Calculations on Cu2PdSn4 in No. 166 with BEEF-vdW yield a density of states within about 0.2 eV of the Fermi energy of 0.403 states/eV per atom.